Simulation summary

With DFT (PBEsol), we obtain for Ga3AlN4 (gallium aluminum nitride) (#156) a lattice parameter along the a axis of 3.166 Å, a c of 20.56 Å, a ρ_calc of 5.438 g/cm³, a nearest-neighbor distance averaged over all atoms of 1.926 Å, a shortest center-to-vertex distance in the Al coordination polyhedron of 1.895 Å and a longest Al bond length in the first coordination shell of 1.918 Å.
With DFT (PBEsol), we obtain for hcp Cu (under biaxial strain of +0.8% in the (0001) plane) a lattice parameter along the a axis of 2.544 Å, a c of 4.098 Å, a ρ_calc of 9.186 g/cm³, a nearest-neighbor distance averaged over all atoms of 2.521 Å, a shortest center-to-vertex distance in the Cu coordination polyhedron of 2.521 Å and a longest Cu bond length in the first coordination shell of 2.544 Å. As measured, unstrained Cu (cubic, Fm-3m) has a density of 8.92 g/cm³ (293 K).